Crystal  Case  Functional  Remark  95Mo isotropic hyperfine interaction at the main spin-bearing atom, charge state 0 [MHz]
near-interface hydrogen interstitial in a-Al2O3/ML-MoS2  ML MoS2, d = 0.3 Å from interface 2, coordinated by 1 O for q = +1 and by 1 S for q = -1  HSE06+D3(BJ)  one site in one model; this method missed its lab check  43.8
substitutional Mo on the Si site near the interface of amorphous SiO2 on monolayer MoS2  site in the amorphous SiO2 film, 3.1 Å off interface 2, CN = 4 (O)  HSE06+D3(BJ)  one site in one model; this method missed its lab check  96.0